Simulation summary

Compound, Symmetry, Functional, Remark, Energy of mixing from PbTe and SnTe in the Fm-3m structure [meV/atom]
Sn₃PbTe₄, Pm3̄m, HSE06, doubtful: it includes the strain energy of another functional's geometry, 6.618